1. Ba1 Br8 Ce1 K2 (Pmmm): r2SCAN+rVV10 shifted to the HSE06 gap calculated energy difference ΔE (absorption onset minus band gap) 0.50 eV, direct absorption onset at α = 10 μm⁻¹ 1.98 eV, direct optical absorption coefficient α at λ = 589 nm 15 per μm, photovoltaic efficiency limit of a 0.5 μm film from direct optical transitions 19.6 %
2. As2 Cs2 Na1 Tl1 (Ibam): r2SCAN+rVV10 shifted to the HSE06 gap calculated energy difference ΔE (absorption onset minus band gap) 0.23 eV, direct absorption onset at α = 10 μm⁻¹ 1.84 eV, direct optical absorption coefficient α at λ = 589 nm 18 per μm, photovoltaic efficiency limit of a 0.5 μm film from direct optical transitions 26.4 %
3. Au3 S3 Sb1 (R3c): r2SCAN shifted to the HSE06 gap calculated energy difference ΔE (absorption onset minus band gap) 0.34 eV, direct absorption onset at α = 10 μm⁻¹ 2.57 eV, direct optical absorption coefficient α at λ = 589 nm 0.00 per μm, photovoltaic efficiency limit of a 0.5 μm film from direct optical transitions 13.0 %
4. K2 Na1 O12 Pu3 (R$\bar{3}$m): r2SCAN shifted to the HSE06 gap calculated energy difference ΔE (absorption onset minus band gap) 0.41 eV, direct absorption onset at α = 10 μm⁻¹ 2.99 eV, direct optical absorption coefficient α at λ = 589 nm 0.00 per μm, photovoltaic efficiency limit of a 0.5 μm film from direct optical transitions 5.8 %
5. Hg5 O10 Re2 (P2$_1$/c): r2SCAN+rVV10 shifted to the HSE06 gap calculated energy difference ΔE (absorption onset minus band gap) 0.16 eV, direct absorption onset at α = 10 μm⁻¹ 3.27 eV, direct optical absorption coefficient α at λ = 589 nm 0.00 per μm, photovoltaic efficiency limit of a 0.5 μm film from direct optical transitions 8.4 %
6. Pb7Bi4Se13 (C2/m): r2SCAN shifted to the HSE06 gap + spin-orbit coupling calculated energy difference ΔE (absorption onset minus band gap) 0.25 eV, direct absorption onset at α = 10 μm⁻¹ 1.26 eV, direct optical absorption coefficient α at λ = 589 nm 48 per μm, photovoltaic efficiency limit of a 0.5 μm film from direct optical transitions 7.3 %
7. Ac1 N1 Sb2 Sr3 (Immm): r2SCAN+rVV10 shifted to the HSE06 gap calculated energy difference ΔE (absorption onset minus band gap) 0.64 eV, direct absorption onset at α = 10 μm⁻¹ 2.30 eV, direct optical absorption coefficient α at λ = 589 nm 7.2 per μm, photovoltaic efficiency limit of a 0.5 μm film from direct optical transitions 16.1 %
8. LiAg2NbSe4 (P-42m): r2SCAN+rVV10 shifted to the HSE06 gap calculated energy difference ΔE (absorption onset minus band gap) 0.62 eV, direct absorption onset at α = 10 μm⁻¹ 3.12 eV, direct optical absorption coefficient α at λ = 589 nm 0.00 per μm, photovoltaic efficiency limit of a 0.5 μm film from direct optical transitions 8.9 %
9. Ba1 N4 Sm1 Tc1 (P2$_1$/m): r2SCAN shifted to the HSE06 gap (remark: 4f levels left out) calculated energy difference ΔE (absorption onset minus band gap) 0.37 eV, direct absorption onset at α = 10 μm⁻¹ 3.44 eV, direct optical absorption coefficient α at λ = 589 nm 0.00 per μm, photovoltaic efficiency limit of a 0.5 μm film from direct optical transitions 4.2 %
10. Fr1 Mo2 O8 V1 (P$\bar{3}$m1): r2SCAN+U shifted to the HSE06 gap calculated energy difference ΔE (absorption onset minus band gap) 0.30 eV, direct absorption onset at α = 10 μm⁻¹ 3.83 eV, direct optical absorption coefficient α at λ = 589 nm 0.00 per μm, photovoltaic efficiency limit of a 0.5 μm film from direct optical transitions 3.3 %
11. O5 Pu2 (C2/c): r2SCAN shifted to the HSE06 gap calculated energy difference ΔE (absorption onset minus band gap) 0.61 eV, direct absorption onset at α = 10 μm⁻¹ 3.15 eV, direct optical absorption coefficient α at λ = 589 nm 0.00 per μm, photovoltaic efficiency limit of a 0.5 μm film from direct optical transitions 5.6 %
12. Li3 P7 (P2$_1$2$_1$2$_1$): r2SCAN shifted to the HSE06 gap calculated energy difference ΔE (absorption onset minus band gap) 0.15 eV, direct absorption onset at α = 10 μm⁻¹ 3.16 eV, direct optical absorption coefficient α at λ = 589 nm 0.00 per μm, photovoltaic efficiency limit of a 0.5 μm film from direct optical transitions 8.3 %
13. Cr1 O12 P4 (C2/c): r2SCAN+U shifted to the HSE06 gap calculated energy difference ΔE (absorption onset minus band gap) 0.00 eV, direct absorption onset at α = 10 μm⁻¹ 0.81 eV, photovoltaic efficiency limit of a 0.5 μm film from direct optical transitions 24.2 %
14. Br2 I4 Rb2 Zr1 (I4/mmm): r2SCAN+rVV10 shifted to the HSE06 gap calculated energy difference ΔE (absorption onset minus band gap) 0.26 eV, direct absorption onset at α = 10 μm⁻¹ 3.08 eV, direct optical absorption coefficient α at λ = 589 nm 0.00 per μm, photovoltaic efficiency limit of a 0.5 μm film from direct optical transitions 6.1 %
15. Cu4 Ni1 S7 Si2 (P1): r2SCAN shifted to the HSE06 gap calculated energy difference ΔE (absorption onset minus band gap) 0.11 eV, direct absorption onset at α = 10 μm⁻¹ 1.82 eV, direct optical absorption coefficient α at λ = 589 nm 29 per μm, photovoltaic efficiency limit of a 0.5 μm film from direct optical transitions 27.3 %
16. V5O12 (C2): r2SCAN+U shifted to the HSE06 gap calculated energy difference ΔE (absorption onset minus band gap) 0.03 eV, direct absorption onset at α = 10 μm⁻¹ 2.12 eV, photovoltaic efficiency limit of a 0.5 μm film from direct optical transitions 20.1 %
17. La1 Li3 Pu2 S6 (C2/m): r2SCAN shifted to the HSE06 gap calculated energy difference ΔE (absorption onset minus band gap) 0.09 eV, direct absorption onset at α = 10 μm⁻¹ 3.26 eV, direct optical absorption coefficient α at λ = 589 nm 0.00 per μm, photovoltaic efficiency limit of a 0.5 μm film from direct optical transitions 11.0 %
18. KCmTe$_4$ (P4/nbm): r2SCAN+rVV10 shifted to the HSE06 gap calculated energy difference ΔE (absorption onset minus band gap) 0.84 eV, direct absorption onset at α = 10 μm⁻¹ 1.83 eV, direct optical absorption coefficient α at λ = 589 nm 24 per μm, photovoltaic efficiency limit of a 0.5 μm film from direct optical transitions 13.2 %
19. Bi1 Ga1 Ir2 S6 (P2$_1$/m): r2SCAN shifted to the HSE06 gap + spin-orbit coupling calculated energy difference ΔE (absorption onset minus band gap) 0.13 eV, direct absorption onset at α = 10 μm⁻¹ 2.12 eV, direct optical absorption coefficient α at λ = 589 nm 9.8 per μm, photovoltaic efficiency limit of a 0.5 μm film from direct optical transitions 26.1 %
20. Br8 Li2 Pb1 Pu1 (P$\bar{1}$): r2SCAN+rVV10 shifted to the HSE06 gap calculated energy difference ΔE (absorption onset minus band gap) 0.22 eV, direct absorption onset at α = 10 μm⁻¹ 4.38 eV, direct optical absorption coefficient α at λ = 589 nm 4.8 per μm, photovoltaic efficiency limit of a 0.5 μm film from direct optical transitions 25.1 %
21. C$_{20}$H$_8$F$_{12}$N$_2$O$_8$Ru$_2$ (P$\bar{1}$): r2SCAN+rVV10 shifted to the HSE06 gap calculated energy difference ΔE (absorption onset minus band gap) 0.61 eV, direct absorption onset at α = 10 μm⁻¹ 2.37 eV, direct optical absorption coefficient α at λ = 589 nm 0.085 per μm, photovoltaic efficiency limit of a 0.5 μm film from direct optical transitions 8.8 %
22. Cl1 Po1 Rh1 (C2/m): r2SCAN+rVV10 shifted to the HSE06 gap calculated energy difference ΔE (absorption onset minus band gap) 0.19 eV, direct absorption onset at α = 10 μm⁻¹ 2.04 eV, direct optical absorption coefficient α at λ = 589 nm 17 per μm, photovoltaic efficiency limit of a 0.5 μm film from direct optical transitions 25.2 %
23. Ni1 O24 P6 V5 (P1): r2SCAN+U shifted to the HSE06 gap calculated energy difference ΔE (absorption onset minus band gap) 0.01 eV, direct absorption onset at α = 10 μm⁻¹ 0.70 eV, direct optical absorption coefficient α at λ = 589 nm 0.81 per μm, photovoltaic efficiency limit of a 0.5 μm film from direct optical transitions 15.0 %
24. Cr3 Li3 Ni1 S8 (R$\bar{3}$m): r2SCAN shifted to the HSE06 gap calculated energy difference ΔE (absorption onset minus band gap) 0.35 eV, direct absorption onset at α = 10 μm⁻¹ 1.62 eV, direct optical absorption coefficient α at λ = 589 nm 18 per μm, photovoltaic efficiency limit of a 0.5 μm film from direct optical transitions 20.6 %
25. Bi1 Br1 Mg2 (Cmcm): r2SCAN shifted to the HSE06 gap + spin-orbit coupling calculated energy difference ΔE (absorption onset minus band gap) 0.11 eV, direct absorption onset at α = 10 μm⁻¹ 2.29 eV, photovoltaic efficiency limit of a 0.5 μm film from direct optical transitions 28.4 %
26. BaVS3 (Cc): r2SCAN shifted to the HSE06 gap calculated energy difference ΔE (absorption onset minus band gap) 0.09 eV, direct absorption onset at α = 10 μm⁻¹ 2.31 eV, direct optical absorption coefficient α at λ = 589 nm 0.13 per μm, photovoltaic efficiency limit of a 0.5 μm film from direct optical transitions 18.6 %
27. Ba1 Br8 Tc1 Tl2 (P2/m): r2SCAN+rVV10 shifted to the HSE06 gap calculated energy difference ΔE (absorption onset minus band gap) 0.19 eV, direct absorption onset at α = 10 μm⁻¹ 2.19 eV, direct optical absorption coefficient α at λ = 589 nm 7.5 per μm, photovoltaic efficiency limit of a 0.5 μm film from direct optical transitions 21.0 %
28. I1 O6 Pb1 Rh1 (P312): r2SCAN shifted to the HSE06 gap + spin-orbit coupling calculated energy difference ΔE (absorption onset minus band gap) 0.57 eV, direct absorption onset at α = 10 μm⁻¹ 3.16 eV, direct optical absorption coefficient α at λ = 589 nm 0.00 per μm, photovoltaic efficiency limit of a 0.5 μm film from direct optical transitions 6.4 %
29. Ag1 Cu1 S1 (Cmcm): r2SCAN shifted to the HSE06 gap calculated energy difference ΔE (absorption onset minus band gap) 0.29 eV, direct absorption onset at α = 10 μm⁻¹ 2.31 eV, direct optical absorption coefficient α at λ = 589 nm 7.4 per μm, photovoltaic efficiency limit of a 0.5 μm film from direct optical transitions 25.2 %
30. ordered Hg$_{0.5}$Cd$_{0.5}$Se$_{0.5}$S$_{0.5}$ (R3m): r2SCAN+rVV10 shifted to the HSE06 gap calculated energy difference ΔE (absorption onset minus band gap) 0.02 eV, direct absorption onset at α = 10 μm⁻¹ 2.16 eV, direct optical absorption coefficient α at λ = 589 nm 9.6 per μm, photovoltaic efficiency limit of a 0.5 μm film from direct optical transitions 22.6 %
31. Cl6 H2 Pu1 (C2/c): r2SCAN+rVV10 shifted to the HSE06 gap calculated energy difference ΔE (absorption onset minus band gap) 0.13 eV, direct absorption onset at α = 10 μm⁻¹ 4.03 eV, direct optical absorption coefficient α at λ = 589 nm 0.00 per μm, photovoltaic efficiency limit of a 0.5 μm film from direct optical transitions 12.0 %
32. N1 S3 Sm3 (Pnma): r2SCAN shifted to the HSE06 gap (remark: 4f levels left out) calculated energy difference ΔE (absorption onset minus band gap) 0.56 eV, direct absorption onset at α = 10 μm⁻¹ 3.33 eV, direct optical absorption coefficient α at λ = 589 nm 0.00 per μm, photovoltaic efficiency limit of a 0.5 μm film from direct optical transitions 8.7 %